Calculated properties

r2SCAN+rVV10//rev-vdW-DF2 run on Al/Co-terminated CoAl(110) with adsorbed PH3 (remark: the same calculation in rev-vdW-DF2 missed its lab check on binding energies; the slab's lower magnetic state isn't used) finished: Gibbs adsorption energy within the harmonic approximation at 200 °C and 10 Pa = -0.76 eV, Gibbs adsorption energy within the harmonic approximation at 300 °C and 10 Pa = -0.53 eV, Gibbs adsorption energy within the harmonic approximation at 400 °C and 10 Pa = -0.31 eV
DFT (LDA) run on t-phase HfO2 (space group P42/nmc) with 6.25 cation% Ba and 6.25 cation% Mo, fully relaxed, single Hf28Ba2Mo2O64 SQS (remark: not checked against measurements; the tetragonal cell is distorted, and is tetragonal only on average) finished: direction-averaged optical permittivity = 5.36
r2SCAN on r2SCAN+rVV10 geometries run on gaseous hafnium tetraiodide (HfI4), I atom (bonded to Hf; one of 4 alike), molecule in vacuo finished: Q_Bader of I (ground state) = -0.48 e, I Bader charge (core-hole state, incl. hole charge) = 0.16 e
PBE0-D3(BJ)/SMD//B3LYP-D4 with no outer waters run on the aqueous equilibrium [VO2(OH)2]⁻ + C2H2O4 ⇌ [VO2(C2O4)(H2O)]⁻ + H2O, ligand, in any protonation state: oxalate (remark: not checked against measurements, and ωB97M-V/SMD's mean absolute error on binding constants is 8.1 log units) finished: logarithm of the equilibrium constant (log_10 K) at 25 °C = 6.9
r2SCAN with half a core hole run on melt-quenched amorphous InGaZnO4 (quench rate 3 K/ps), O atom (neighbours Ga at 1.83 Å (which has 4 O), Zn at 1.92 Å (4 O), Zn at 1.93 Å (4 O)), quenched structure 1, no defects, broadening of 1 eV, energy axis shifted so the ZnO peak matches experiment (remark: not checked against measurements; a learned potential made the glass) finished: O K-edge absorption cross section at the 1st of 2 peaks = 1.30 Mb, oxygen K-edge photoabsorption cross section at peak 2 of 2 = 0.43 Mb
PBEsol on HSE06 geometries run on diamond cubic Si [Fd-3m], Ti on Si's site, charge -1, spin 1/2, about D2d symmetry (remark: sensitive to the k-mesh) finished: N↑ − N↓ summed over all Si atoms = 0.58 electrons, N↑ − N↓ summed over all Ti atoms = 0.42 electrons
B2GP-PLYP-D3(BJ)//ωB97X-D3(BJ) run on gas-phase dissociative electron attachment e⁻ + GeMe2I → GeMeI + CH3⁻ (remark: not checked against measurements) finished: thermodynamic threshold energy at 0 K = 1.78 eV
DFT (r2SCAN) run on OsAl [Pm-3m], interstitial B, most stable site, B next to 2 Al and 4 Os finished: partial charge on boron from Bader analysis = -0.92 e, Bader atomic volume of boron = 8.5 Å3
HSE06-D3//r2SCAN+rVV10 run on acetylacetone (enol) adsorbed on hydroxylated hexagonal La2O3(0001), with 10.0 OH per nm², coverage 0.83 per nm², reacted: split into C5H7O2 (on La) and H (on O), 1 O-H bond opened (remark: not checked against measurements; one of several forms of this termination; the surface is metastable, as it has a lower form; other products may be lower) finished: energy of reactive adsorption from the gas phase, negative for exothermic adsorption = -1.71 eV
DFT (r2SCAN) run on IrAl [Pm-3m], free-standing 1.48 nm thick (110) film, 7-atomic-layer-thick film (remark: this method missed its lab check on elements' work functions) finished: work function = 5.11 eV
RPBE//rev-vdW-DF2 run on surface reaction NH3(ads) + Br(ads) → NH2(ads) + HBr(ads) on Si-terminated C49 TiSi2(021) (a < c < b setting) finished: activation energy E_a (reference: reactants adsorbed separately) = 0.98 eV
r2SCAN+rVV10 run on SiF4 adsorbed at the bare (100) facet of TiN, non-dissociative adsorption, θ = 0.86 nm⁻² finished: net atoms-in-molecules (Bader) charge on the adsorbate = -0.10 e, adsorption-induced work function change = 0.57 eV
r2SCAN on r2SCAN+rVV10 geometries run on pristine GaN(10-10), surface N atom (bonded to H and 3 Ga; level with the adsorbate-free surface's top heavy atom) beside reacted HF (split into F (on Ga) and H (on N)), coverage = 1.01/nm2 (remark: other products may be lower) finished: Q_Bader of N (ground state) = -1.50 e, N Bader charge (core-hole state, incl. hole charge) = -1.32 e
harmonic transition-state theory on r2SCAN+rVV10//rev-vdW-DF2 run on the reaction Al(CH3)3F* → Al(CH3)3* + F* on Al-terminated Al3Ti(110) (remark: the same calculation in rev-vdW-DF2 missed its lab check on barriers) finished: log10 of the forward rate coefficient in s⁻¹ at 200 °C = 3.6, log10 of the forward rate coefficient in s⁻¹ at 300 °C = 5.1, log10 of the forward rate coefficient in s⁻¹ at 400 °C = 6.2, base-10 logarithm of the per-site reverse rate constant in s⁻¹ at 300 °C and unit coverages = 5.9
ωB97M-V//ωB97X-D3(BJ) run on Fe(CO)4⁻ formation from gaseous Fe(CO)5 by electron-induced dipolar dissociation with loss of CO⁺ (remark: not checked against measurements; the double hybrid and the other functionals disagree) finished: thermodynamic threshold energy at 0 K = 13.63 eV
RPBE run on Ir [Fm-3m], pure shear stress on the (001) plane in the [110] direction (remark: the same calculation in r2SCAN missed its lab check; in r2SCAN an instability sets in before the peak) finished: theoretical strength in shear τ_th (first local maximum of the Cauchy stress) = 29.1 GPa
DFT (r2SCAN) run on amorphous In-Ga-Zn oxide (In:Ga:Zn = 2:3:1), In atom (bonded to 6 O; 3.89 Å from the defect) at an O vacancy (charge 0; the missing O was bonded to 1 In and 2 Ga; nearest metals Ga at 1.5 Å, Ga at 1.5 Å, In at 2.3 Å, Ga at 2.7 Å and Ga at 3.5 Å) (remark: not checked against measurements; a learned potential made the glass; with the core hole its sign may differ) finished: initial-state chemical shift of the In 1s binding energy from its mean in the defect-free film = -0.05 eV, change in the atom's initial-state In 1s binding energy on introducing the defect = -0.01 eV
one-shot HSE06 on r2SCAN+rVV10 orbitals and geometries run on freestanding (111)-oriented HfO2 thin film 5 cation layers thick, cut from the ferroelectric orthorhombic Pca2_1 phase, c-axis polarization, 1 NH3 added to each side of the slab, in-plane cell area 45 Å² (remark: not checked against measurements; sensitive to the arrangement of H; the k-mesh can miss a band edge) finished: ionisation energy of the positively polarised face = 4.61 eV, ionization energy of the negative polar surface = 6.59 eV, depth of the conduction band minimum below the vacuum level of the positive polar face = 0.70 eV, electron affinity (negative polarization face) = 2.68 eV, calculated energy band gap (counting any surface states) = 3.91 eV
RPBE run on 3-atom Ag cluster on bare Ta-terminated θ-TaN(0001), not reacted with the substrate (remark: the same calculation in r2SCAN+rVV10 missed its lab check; the heaped form may be barely stable, or a saddle) finished: energy of the heaped or upright form less the flat-lying form = 1.25 eV
r2SCAN+rVV10 with PBEsol's Born charges and ε∞ run on perovskite YScO3 finished: static dielectric constant (at 0 K) = 25.9
B2GP-PLYP-D3(BJ)//ωB97X-D3(BJ) run on gas-phase O⁺ formation via e⁻ + SnO → Sn + O⁺ + 2e⁻ (remark: not checked against measurements; an atom's spin-orbit lowering may be too small) finished: thermodynamic threshold energy at 0 K = 19.16 eV
ωB97M-V with measured sublimation enthalpies and rev-vdW-DF2's formation energy of the solid run on reaction PtCl2(CO)2(g) + 2 SiH3N(CH3)2(g) → PtSi(s) + 2 CH3NCH2(g) + SiCl2(g) + 2 CO(g) + 4 H2(g) (remark: this method missed its lab check) finished: enthalpy change of the reaction at 298 K = 1.14 eV
scalar-relativistic CCSD(T) run on neutral Be atom interacting with a neutral Mo atom in vacuum, energies in the center-of-mass system, collision at zero impact parameter, lowest state found (remark: not checked against measurements) finished: internuclear separation at closest approach for E = 1000 eV = 0.3529 angstrom, internuclear separation at closest approach for E = 3000 eV = 0.211 angstrom
r2SCAN-D4//ωB97X-D3(BJ) run on gas-phase abstraction Ru(cymene)(chd) + OH → Ru(cyclo[C(C(CH3)2)CHCHC(CH3)CHCH])(chd) + H2O, chd: 1,3-cyclohexadiene, cymene: p-cymene (remark: the same calculation in ωB97M-V missed its lab check on activation energies) finished: doublet TS enthalpy relative to isolated reactants (T = 298 K) = -81.8 kJ/mol
hybrid DFT (HSE06) run on Si vacancy near the interface of pseudomorphic Si0.75Ge0.25 on Si(001), d = 3.4 Å into Si from interface 1, 4 bonded Si neighbours (remark: one site in one model) finished: spin-only total magnetic moment of the supercell, charge state 0 = 0.00 μ_B, d(Si–Si), shortest across the vacancy in the 0 charge state = 2.97 angstrom
HSE06-D3(BJ)//r2SCAN+rVV10 run on pristine bixbyite In2O3(111) surface, reaction InCl3* + NMe3(g) → InCl3(NMe3)* at a top In atom (originally bonded to 5 O), surface area of 1.78 nm² per cell (remark: not checked against measurements; a state may be metastable; the last uptake includes an O atom's return to its site) finished: reaction energy for uptake of the ligand = -1.02 eV
optB88-vdW//rev-vdW-DF2 run on CH2CNH adsorbate on Cu(111) (remark: the same calculation in rev-vdW-DF2 missed its lab check on binding energies) finished: Gibbs adsorption energy within the harmonic approximation at 200 °C and 10 Pa = 0.63 eV, Gibbs adsorption energy within the harmonic approximation at 300 °C and 10 Pa = 0.90 eV, Gibbs adsorption energy within the harmonic approximation at 400 °C and 10 Pa = 1.18 eV
hybrid DFT (HSE06) run on beta-Si3N4 [P63/m], O on N's site next to interstitial O, charge 0, spin 1/2, on the N site with 3 Si at a mean 1.73 Å, about Cs symmetry, nucleus: Si with 4 N at 1.73 to 1.77 Å, 2.49 Å from the atom with the most spin finished: spin-up minus spin-down electron count in the atom's Voronoi cell = -0.005 electrons, p-orbital spin population in the atom's PAW sphere = -0.003 electrons, atomic d spin population ρ_d (PAW sphere) = -0.001 electrons
rev-vdW-DF2 run on SiH2F adsorbed on Mo(110) finished: net QTAIM charge on the adsorbate = -0.62 e, work-function difference between the surface with and without the adsorbate, one adsorbate per 1.12 nm² = 0.20 eV, highest harmonic wavenumber of the adsorbate = 1488 cm-1
r2SCAN+rVV10 run on anatase TiO2(101) covered with 10.3 F per nm², reaction Ti* + 4 F* + Al(CH3)3(g) → Ti vacancy + TiF3(CH3)(g) + AlF(CH3)2(g) at a top Ti atom (originally bonded to 4 O and 2 F), surface area of 1.16 nm² per cell (remark: this method missed its lab check on which materials etch) finished: energy of the overall reaction per atom removed = 3.53 eV
r2SCAN ΔSCF on HSE06 geometries run on SiO2 film on the Si(001) substrate, Si atom (bonded to 3 O at 1.61 to 1.62 Å and 1 Si at 2.40 Å; 0.1 Å into the Si from the interface) in a stack (remark: atoms' shifts narrowly missed their lab check; one small model of the interface; the frozen core made Si's shifts 12% too large in test molecules) finished: Si 2p core-electron binding energy shift (ΔCEBE), with the average inside the silicon set to zero = 2.36 eV
ωB97M-V/SMD//B3LYP-D4 run on H3PO4-mediated Ge–O cleavage of Ge(OH)3-OSi(OH)3 in water (cluster model for the oxide of SiGe), 3 extra explicit H2O, [etchant] = 1 M, associative pathway (remark: this method missed its lab check; the change with temperature is unreliable) finished: effective activation Gibbs energy at 80 °C (maximum rise above the lowest preceding minimum, reactants included) = 54.6 kJ/mol, per-bond log10 TST rate (rate in s⁻¹) for 1 M etchant at T = 80 °C = 4.8, effective activation Gibbs energy at 160 °C (maximum rise above the lowest preceding minimum, reactants included) = 74.4 kJ/mol, per-bond log10 TST rate (rate in s⁻¹) for 1 M etchant at T = 160 °C = 4.0